First-principles data

Within r²SCAN+rVV10, a Ni-on-Cu substitution (14-fold site) in Cu17In2 (space group R-3m) (1 in every 34 substituted) (remark: doubtful: it includes the strain energy of another functional's geometry) is found to have a ΔE_sub of 0.07 eV.
FrH5Rb4 (space group Immm) was studied in PET-MAD-S 1.6 (machine-learned potential), where its VRH shear modulus G equals 8.43 GPa, its Hill Young's modulus EH equals 20.59 GPa, its VRH Poisson's ratio equals 0.221, its polycrystalline longitudinal sound velocity equals 2.678 km/s, its vt (polycrystal) equals 1.603 km/s and its Debye temperature (elastic) equals 172.2 K.
Within r2SCAN meta-GGA, CaMg6Y2 (space group P6/mmm) is found to have a volume per atom of 27.3 Å3/atom.
Within PBEsol+SOC, Al3FeRh2 (110) (space group P4/mmm) (film 4.1 angstroms in thickness) is found to have a net magnetic moment μ of 0.38 μ_B/atom.
Within r²SCAN+D3(BJ), a 2D sheet of S4SnZr (space group Cm) (2-layer-thick film) is found to have a cleavage energy of 0.31 J/m².
Within PET-OMat-S (machine-learned potential), CaMgS2 (001) (space group Cmcm) (film 10.9 angstroms in thickness) is found to have a γ_surf of 0.28 J/m².
Al3NiTe4Br4 (space group P1) was studied in rev-vdW-DF2 (remark: doubtful: the cell and its end members may not have kept one structure), where its mixing energy relative to NiTeBr and AlTeBr in the C2/m structure equals 57.05 meV per atom.
Within r2SCAN meta-GGA, PdAg (space group P-6m2) is found to have an a-axis lattice constant of 2.819 Å and a cell length c of 4.645 Å.
The (001) surface of HfVO4 (space group P21/c) (14.6 Å film) was studied in HISS, where its computed band-gap energy equals 1.80 eV.
Within EAM (force field), Co4Ni3Pd8Pt (space group R3m) is found to have a VRH shear modulus G of 58.35 GPa, a Hill Young's modulus EH of 158.0 GPa, a C11 of 278.8 GPa, a C12 of 142.0 GPa, a C13 of 123.8 GPa and a C33 of 288.1 GPa.
Within HSE06 hybrid DFT, the (100) surface of La2NiAl4Ge2 (space group I4/mmm) (4.2 Å film) is found to have an electronic density of states near the Fermi level (within about 0.2 eV) of 0.426 states/eV per atom.
The (110) surface of Au2Ag7Ga2 (space group C2/m) (9.3 Å film) was studied in GGA-PBEsol, where its electronic density of states near the Fermi level (within about 0.2 eV) equals 0.346 states/eV per atom.
Mg3O5SrZn (space group Cm) was studied in rigid-ion Morse (force field), where its Debye temperature (elastic) equals 551.4 K.
A neutral O interstitial defect in CrNb2 (space group I4/mmm) (27-atom supercell, Nb-rich conditions) was studied in r2SCAN meta-GGA, where its formation enthalpy equals -2.25 eV.
Au6In2Sn (space group C2/m) was studied in BEEF-vdW, where its electronic density of states near the Fermi level (within about 0.4 eV) equals 0.339 states/eV per atom.
F6SrVZn (11-20) (space group P312) (film 5.4 angstroms in thickness) was studied in GGA-PBEsol, where its largest on-site spin moment equals 2.169 μ_B.
Al3Zr2 (110) (space group P4/m) (film 9.4 angstroms in thickness) was studied in r²SCAN+D3(BJ), where its WF equals 3.60 eV.
Within WC, a neutral As-on-Ga antisite (site 1 of 5) in InGa7P2As6 (space group Cmm2) (32-atom cell, from the pure elements) (remark: doubtful: it includes the strain energy of another functional's geometry) is found to have a formation enthalpy of 2.16 eV.
Cd3S3TeZn (010) (space group Cm) (film 8.3 angstroms in thickness) was studied in r2SCAN meta-GGA, where its computed band-gap energy equals 2.21 eV.
A neutral Nb-site vacancy (site 2 of 2) in C2GaNb4 (space group R-3m) (28-site supercell) was studied in HSEsol, where its electronic density of states near the Fermi level (within about 0.4 eV) equals 0.313 states/eV per atom.
Within HSE06 hybrid DFT, AgCoCu (001) (space group C2/m) (film 13.5 angstroms in thickness) (remark: doubtful: it includes the strain energy of another functional's geometry) is found to have a γ_surf of 0.70 J/m².
Within TASK, AlPt5 (10-10) (space group P-62m) (film 8.3 angstroms in thickness) is found to have an electronic density of states near the Fermi level (within about 0.2 eV) of 1.005 states/eV per atom.
SnTe4Zr (110) (space group Imma) (film 8.4 angstroms in thickness) was studied in r2SCAN meta-GGA, where its electron affinity equals 5.43 eV.
Within HSE06 hybrid DFT, a neutral P-site vacancy in Al7As5P2 (space group Imm2) (28-atom supercell, elemental reference states) is found to have a formation enthalpy of 4.53 eV.